* dehydrated amorphous SiO2 with strained, exposed Si sites and 1.4 free OH/nm², Zr atom (in C9H17N2Zr; bonded to 2 N and 5 C, and to O of the surface) of reacted ZrCp(NMe2)3 (split into C9H17N2Zr (on O) and C2H6N (on Si)), coverage 0.69 per nm²: PBEsol ΔSCF on r2SCAN+rVV10 geometries (remark: not checked against measurements; one small patch, and a learned potential made the glass; the surface is metastable, as it has a lower form; other products may be lower; less sure for a transition metal in a compound) core-level Zr 3d5/2 binding-energy shift (relative to Zr bonded to 3 N and 5 C in gaseous ZrCp(NMe2)3) 0.57 eV
* ZrO2(-111) (monoclinic, hydroxylated, bridging OH at 4.5 nm⁻²), surface Zr atom (bonded to 6 O, and to O of the adsorbate; 1.5 Å below the adsorbate-free surface's top heavy atom) beside the adsorbed product of the step (O)2Zr(C5H5)(NMe2)* + H2O → (O)2Zr(C5H5)(OH)* + HNMe2 (earlier: ZrCp(NMe2)3 binds at O-H and loses NMe2 as HNMe2, then the grafted group loses NMe2 as HNMe2 to another O-H), coverage 0.75 per nm²: HSE06 ΔSCF on r2SCAN+rVV10 geometries (remark: its lab check passed, but had no case like this; the product may have lower forms; less sure for a transition metal in a compound) core-level Zr 3d5/2 binding-energy shift (relative to the substrate's own line) 0.05 eV
* Si(100)-(2×1), with one OH and one H on each dimer, and every OH on the same side of the row, Zr atom (in C11H24N3Zr; bonded to 3 N and 5 C, and to O of the surface) of reacted ZrCp(NMe2)3 (turned into C11H24N3Zr (with H from the slab, on O)), coverage 0.85 per nm²: HSE06 ΔSCF on r2SCAN+rVV10 geometries (remark: not checked against measurements; other products may be lower; less sure, as electrons probably drifted into a level that the hole pulls down; less sure for a transition metal in a compound) core-level Zr 3d5/2 binding-energy shift (relative to Zr bonded to 3 N and 5 C in gaseous ZrCp(NMe2)3) -0.02 eV
* (111)-oriented CoSi2 with a bare surface ending in the atomic planes Si, Co, Si, Zr atom (bonded to 3 N and 5 C) of intact adsorbed ZrCp(NMe2)3, coverage 0.91 per nm²: RPBE ΔSCF on r2SCAN+rVV10 geometries (remark: not checked against measurements; less sure for a transition metal in a compound) core-level Zr 3d5/2 binding-energy shift (relative to Zr bonded to 3 N and 5 C in gaseous ZrCp(NMe2)3, after adding the adsorbate-free surface's work function) 0.72 eV